Calculated properties

- Ba8Sr6Ir (R-3), Rb substituting for Ba (12-fold site), 1 in 16: DFT-HSE06 electronic DOS in a window of about ±0.4 eV centered on the Fermi energy 1.012 states/eV per atom
- Hf₃MgN₄ (Pm3̄m), neutral missing N atom (next to 6 Hf), 32 atoms/cell: DFT-HSE06 electronic DOS in a window of about ±0.4 eV centered on the Fermi energy 0.163 states/eV per atom
- Ti4Co7Ge6 (Im-3m), Re substituting for Ti, 1 in 8: vdW-DF3-opt2 electronic DOS in a window of about ±0.4 eV centered on the Fermi energy 0.830 states/eV per atom
- In (I4/mmm), Nb substituting for In, 1 in 32: DFT-r2SCAN electronic DOS in a window of about ±0.4 eV centered on the Fermi energy 0.445 states/eV per atom
- Al₉Mo₃Ti₄ (P4/mmm), W incorporated on the Ti sublattice (site 2 of 3), site fraction 1/8: optB88-vdW electronic DOS in a window of about ±0.4 eV centered on the Fermi energy 0.618 states/eV per atom
- GaNbTiC (P6₃mc): v2-sregTM electronic DOS in a window of about ±0.4 eV centered on the Fermi energy 0.335 states/eV per atom
- SnGe11 (C222): vdW-DF3-opt2 electronic DOS in a window of about ±0.4 eV centered on the Fermi energy 0.059 states/eV per atom
- MgZrAu6 (C2/m), neutral Au-on-Zr antisite, 32-atom cell: DFT-r2SCAN electronic DOS in a window of about ±0.4 eV centered on the Fermi energy 0.351 states/eV per atom